Computed values

* MnFe2F8(101) slab in I-42m, 4.3 Å thin film: DFT-r2SCAN (remark: not the ground state) net magnetization 1.36 Bohr magnetons per atom
* In3GaTe3S in Cm, S_In^{0} (4-fold site), 32-site supercell, all Δμ = 0 relative to the elemental phases: TM (remark: doubtful: it includes the strain energy of another functional's geometry) formation energy 2.01 eV
* IrIn2 in Fm-3m: DFT-PBEsol density of states N(E) averaged over approximately E_F ± 0.4 eV 0.452 states/eV per atom
* CaMg2Cu2, (010) film, about 9 Å thick (on the ordered crystal's own axes), with Cd for the outermost Mg: DFT-PBEsol work function Φ 3.42 eV
* La4AgZn2Al in R-3m, (10-10) surface, 6.1 Å film: DFT-PBEsol density of states N(E) averaged over approximately E_F ± 0.2 eV 0.905 states/eV per atom
* Ta4W3Mo4 in C2/m, V_W^{0} (next to 3 Mo, 3 Ta and 2 W), 44-site supercell, all Δμ = 0 relative to the elemental phases: r²SCAN+D3(BJ)-ATM formation energy 4.32 eV
* Au2BrI in Cmme: r²SCAN+D3(BJ) length of lattice vector a 5.944 angstrom, unit cell dimension b 6.065 angstrom, unit-cell parameter c 13.29 angstrom
* HfRuNiSi2 in I-4m2: DFT-PBEsol C33 349.6 GPa, C44 93.11 GPa, ν_VRH 0.297, isotropic aggregate V_P 5.960 km/s, polycrystalline shear wave velocity 3.203 km/s, Debye characteristic temperature from elastic data 440.5 K